First-principles data

When Cs4K3NaF8 (R-3m, #166) is calculated with r2SCAN, the Bader volume averaged over Cs sites is 33.3 Å3, the Bader volume averaged over K sites is 19.8 Å3, the Bader volume averaged over Na sites is 10.2 Å3 and the Bader volume averaged over F sites is 18.4 Å3.
When dinickel phosphide (Fm-3m, #225) is calculated with r2SCAN, the Bader volume averaged over Ni sites is 10.8 Å3 and the Bader volume averaged over P sites is 13.5 Å3.
We ran r2SCAN on Ti3NiPd2 (Cmmm, #65) and found that its Bader volume averaged over Ti sites is 10.7 Å3, its Bader volume averaged over Ni sites is 16.6 Å3 and its Bader volume averaged over Pd sites is 19.9 Å3.
We ran r2SCAN on Cu3CrSe4 (I-42m, #121) and found that its Bader volume averaged over Cu sites is 14.5 Å3, its Bader volume averaged over Cr sites is 12.4 Å3 and its Bader volume averaged over Se sites is 27.5 Å3.
We ran r2SCAN on LaWN3 (C2/c) and found that its Bader volume averaged over La sites is 19.5 Å3, its Bader volume averaged over W sites is 12.7 Å3 and its Bader volume averaged over N sites is 16.9 Å3.
We ran r2SCAN+U on ZnCoAs2O7 (P21/c, #14) and found that its Bader volume averaged over Zn sites is 9.3 Å3, its Bader volume averaged over Co sites is 10.6 Å3, its Bader volume averaged over As sites is 7.4 Å3 and its Bader volume averaged over O sites is 14.2 Å3.
When MnCu3 (Pmmn, #59) is calculated with r2SCAN, the Bader volume averaged over Mn sites is 11.2 Å3 and the Bader volume averaged over Cu sites is 12.6 Å3.
When BaMo3Te3 (P63/m, #176) is calculated with r2SCAN+rVV10, the Bader volume averaged over Ba sites is 27.2 Å3, the Bader volume averaged over Mo sites is 15.6 Å3 and the Bader volume averaged over Te sites is 35.9 Å3.
When Ta2InB (P63/mmc, #194) is calculated with r2SCAN, the Bader volume averaged over Ta sites is 15.0 Å3, the Bader volume averaged over In sites is 22.9 Å3 and the Bader volume averaged over B sites is 11.9 Å3.
We ran r2SCAN on Nb2CoSi2 (Immm, #71) and found that its Bader volume averaged over Nb sites is 14.2 Å3, its Bader volume averaged over Co sites is 13.5 Å3 and its Bader volume averaged over Si sites is 14.1 Å3.
When Pd5RhTe12 (C2/m, #12) is calculated with r2SCAN+rVV10, the Bader volume averaged over Pd sites is 17.9 Å3, the Bader volume averaged over Rh sites is 17.8 Å3 and the Bader volume averaged over Te sites is 29.3 Å3.
We ran r2SCAN on Ti4PdCu (Cmmm, #65) and found that its Bader volume averaged over Ti sites is 13.1 Å3, its Bader volume averaged over Pd sites is 21.9 Å3 and its Bader volume averaged over Cu sites is 17.2 Å3.